DFT results

VN (space group P6̄m2), substitutional palladium impurity at the vanadium site by r²SCAN (remark: not checked against measurements) => solution energy (against bulk Pd and bulk V) 5.67 eV
product complex of the gas-phase protolysis Nb((CH3)3CN)(N(CH3)2)3 + CH3OH → Nb((CH3)3CN)(N(CH3)2)2(CH3O) + HN(CH3)2, spin multiplicity 1 by ωB97M-V//ωB97X-D3(BJ) (remark: not checked against measurements) => enthalpy at 298 K relative to the separated reactants -107.8 kJ/mol
hydroxylated (0001) surface of wurtzite ZnO with 5.6 bridging OH groups per nm², C atom (bonded to H and 2 C, and to Zn of the surface) of intact adsorbed acetylacetone (enol), adsorbed at a surface density of 0.92 × 10¹⁴ per cm² by r2SCAN ΔSCF on r2SCAN+rVV10 geometries (remark: the slab has an unscreened polarization field; the slab's own field lowers the top's lines by roughly 0.2 eV against the substrate's; at best metastable, as a reacted form is lower; a bond of the surface opens) => core-level C 1s binding energy (from the vacuum level of the adsorbate-free surface, calibrated to one measured line) 287.24 eV
a-In–Ga–Zn–O with cation ratio In:Ga:Zn = 1:2:1, O atom (neighbours Ga at 1.94 Å (which has 5 O), Zn at 2.09 Å (4 O), In at 2.23 Å (6 O), In at 2.38 Å (6 O)), quenched structure 7, no defects by HSE06 ΔSCF on r2SCAN geometries (remark: not checked against measurements; a learned potential made the glass) => core-level O 1s binding-energy shift (relative to its element's mean in the defect-free film) -0.74 eV